DFT results

Ge2IBr3 (space group No. 164) by optB88-vdW (remark: doubtful: it includes the strain energy of another functional's geometry) → ΔE_mix vs. P-3m1 GeI2 and P-3m1 GeBr2 5.196 meV atom⁻¹